Calculations on gallium mononitride with HSE06 (partly with r2SCAN force constants) + 3- and 4-phonon and isotope scattering (remark: not checked against measurements) yield a mean phonon scattering rate at 300 K (1 THz) of 1.2 ns⁻¹, a mean phonon scattering rate at 300 K (1.5 THz) of 2.2 ns⁻¹, a mean phonon scattering rate at 300 K (2 THz) of 3.8 ns⁻¹, a mean phonon scattering rate at 300 K (3 THz) of 12 ns⁻¹, a mean phonon scattering rate at 300 K (4 THz) of 30 ns⁻¹ and a mean phonon scattering rate at 300 K (6 THz) of 29 ns⁻¹.

With PBEsol (partly with r2SCAN force constants) + 3- and 4-phonon and isotope scattering, we obtain for 3C-SiC (F-43m) (remark: not checked against measurements) a mean phonon scattering rate at 300 K (2 THz) of 2.3 ns⁻¹, a mean phonon scattering rate at 300 K (3 THz) of 8.9 ns⁻¹, a mean phonon scattering rate at 300 K (4 THz) of 7.0 ns⁻¹, a mean phonon scattering rate at 300 K (6 THz) of 26 ns⁻¹, a mean phonon scattering rate at 300 K (8 THz) of 32 ns⁻¹ and a mean phonon scattering rate at 300 K (12 THz) of 100 ns⁻¹.